{"formula": "VTiCN", "sg": "P4/mmm", "case": "+1% uniaxial strain along [001]", "xc": "GGA-PBEsol", "mean strain normal to the load axis [%]": -0.195}